Computed values

MnCu₄Au₅ (space group P4/mmm)
functional: r²SCAN
magnitude of the Mn spin magnetic moment with spin-orbit coupling: 4.17 μ_B
total spin moment (SOC included): 4.35 μB per formula unit

Ba2Cu4BiSb3 (space group P-4m2)
functional: r²SCAN
imaginary part of the interband dielectric function at 3 eV: 14
imaginary part of the interband dielectric function at 5 eV: 6.9